Computed values

1. ZrHfSnS6 [P3m1], keeping the ZrHfSnSe6 lattice: rev-vdW-DF2 bulk modulus K 15 GPa
2. Ca3Hg2As4 [C2/m], keeping the Ca3Zn2As4 lattice: PBEsol bulk modulus K 68 GPa